| Formula | Symmetry | System | measured | Method | Remark | Result |
|---|---|---|---|---|---|---|
| cubic Laves phase SrIr2 | - | +2% isotropic strain within the (001) plane | - | DFT-PBEsol | - | electronic density of states near the Fermi level (within about 0.2 eV) 1.071 states/eV per atom; strain energy 9.386 meV atom⁻¹; mean biaxial stress (tension positive) 4.110 GPa |
| hexagonal hafnium molybdenum sulfide HfMoS4 | P-6m2 | -1% isotropic strain within the (0001) plane | - | vdW-DF-C09 | doubtful | electronic density of states near the Fermi level (within about 0.2 eV) 0.131 states/eV per atom |
| tetragonal barium niobium tin oxide Ba2NbSnO6 | P4/mmm | - | - | DFT-PBEsol | doubtful | electronic density of states near the Fermi level (within about 0.2 eV) 0.136 states/eV per atom |
| cubic manganese aluminum | Pm-3m | at the lattice parameters of MnFe | unstrained MnAl (τ, P4/mmm): ordered moment = 1.94 μB (for Mn) | optB86b-vdW | - | electronic density of states near the Fermi level (within about 0.2 eV) 1.023 states/eV per atom; average v_F 3.010 10⁵ m/s; spin polarisation in the vicinity of the Fermi level -80.87 %; largest local spin magnetic moment μ_spin 1.650 μ_B |
| monoclinic iron cobalt nickel boride FeCo2NiB4 | Pm | under uniaxial strain of -1% in the [010] direction | - | DFT-PBEsol | doubtful | electronic density of states near the Fermi level (within about 0.2 eV) 0.274 states/eV per atom |
| bcc Fe | Im-3m | started as Fmmm | shear modulus = 83 GPa (bcc), Young's modulus = 211 GPa (electrolytic iron), C11 = 237 GPa (α, single crystal) | DFT-PBE | - | electronic density of states near the Fermi level (within about 0.2 eV) 0.968 states/eV per atom; average v_F 3.996 10⁵ m/s; spin polarisation in the vicinity of the Fermi level 45.98 %; Hill-averaged shear modulus G_H 83.55 GPa; modulus of elasticity (Hill average) 219.6 GPa; second-order elastic constant C11 287.0 GPa |
| tetragonal Hf3CrC2N2 | P4mm | - | - | DFT-PBE | - | electronic density of states near the Fermi level (within about 0.2 eV) 0.236 states/eV per atom; spin polarisation in the vicinity of the Fermi level 19.58 %; largest local spin magnetic moment μ_spin 2.699 μ_B |
| monoclinic silver cadmium aluminum oxide AgCd2AlO4 | P2/m | - | - | DFT-PBEsol | doubtful | electronic density of states near the Fermi level (within about 0.2 eV) 0.038 states/eV per atom |